First-principles data

Si₃H₈(ad) → SiH₃SiH₂SiH₂(ad) + H(ad) on Co/Si-terminated CoSi(100) precovered with CO at 3.4 × 10¹⁴ cm⁻² (slab cell with a surface area of 1.17 nm²) was studied in r2SCAN+rVV10//rev-vdW-DF2 (remark: the same calculation in rev-vdW-DF2 missed its lab check on clean surfaces' barriers; an adsorbate has partly split; the slab's lower magnetic state isn't used), where its Ea of the reverse step, with the products adsorbed apart as the reference equals 1.02 eV.
the reaction N₂H₄* + F* → NH₂NH* + HF* on Ir(211) precovered with 12.8 F per nm² (slab cell with a surface area of 1.09 nm²) was studied in optB88-vdW//rev-vdW-DF2 (remark: the same calculation in rev-vdW-DF2 missed its lab check on clean surfaces' barriers; the layer rearranges into a higher form than its reference, and a lower one may exist; an adsorbed state may be short-lived), where its Ea of the reverse step, with the products adsorbed apart as the reference equals 0.74 eV.
Within RPBE//rev-vdW-DF2, the reaction Si3H8* → SiH3SiHSiH3* + H* on Ni/Si-terminated NiSi(111) precovered with 1.9 dmap per nm² (1.54 nm² cell, dmap: 1-dimethylamino-2-propoxide) (remark: the layer rearranges into a lower form than its reference; the layer has a lower arrangement that the search missed) is found to have an Ea of the reverse step, with the products adsorbed apart as the reference of 1.33 eV.
Within r2SCAN+rVV10//rev-vdW-DF2, the HCOOH* → HCO* + OH* step on chd-precovered Ru(0001) (1.9 chd nm⁻²) (1.59 nm² cell, chd: 1,3-cyclohexadiene) (remark: the same calculation in rev-vdW-DF2 missed its lab check on clean surfaces' barriers; an adsorbed state may be short-lived) is found to have an Ea of the reverse step, with the products adsorbed apart as the reference of 0.96 eV.
Within RPBE//rev-vdW-DF2, SiH₂Cl₂* → SiH₂Cl* + Cl* on Br-precovered, Si-terminated Mo₃Si(110) (7.4 Br/nm²) (slab cell with a surface area of 1.35 nm²) is found to have an Ea of the reverse step, with the products adsorbed apart as the reference of 0.92 eV and an energy of the activated complex relative to the reactant in the gas phase of 3.56 eV.
conversion of adsorbed Mo((CH₃)₃CN)2(N(CH₃)₂)2 into Mo((CH₃)₃CN)2(CH₃NCH₂)(N(CH₃)₂) and an H atom, both adsorbed, on molybdenum (110) precovered by 14.3 Si atoms per square nanometre (slab cell with a surface area of 1.75 nm²) was studied in r2SCAN+rVV10//rev-vdW-DF2 (remark: the same calculation in rev-vdW-DF2 missed its lab check on clean surfaces' barriers; the surface itself rearranges; an adsorbed state may be short-lived), where its Ea of the reverse step, with the products adsorbed apart as the reference equals 2.31 eV.
Within r2SCAN+rVV10//rev-vdW-DF2, the reaction H2* + Cl* → HCl* + H* on Al-terminated Al3Ta(110) precovered with 8.6 Cl per nm² (slab cell with a surface area of 1.4 nm²) (remark: the same calculation in rev-vdW-DF2 missed its lab check on clean surfaces' barriers; the surface itself rearranges; the layer rearranges into a lower form than its reference; the layer has a lower arrangement that the search missed; may include a further rebuilding of the surface) is found to have an Ea of the reverse step, with the products adsorbed apart as the reference of 1.61 eV.